Calculated properties

Crystal, Symmetry, System, Method, Average DOS within approximately ±0.4 eV of the Fermi level [states/eV per atom]
Pt3AgCu8, Pmmm, "Pd substituting for Pt (next to 12 Cu), 1 in 12", DFT (r2SCAN), 0.406